Simulation summary

SrPtP (space group P-6m2, no. 187) by optB86b-vdW => volume 22 Å³ per atom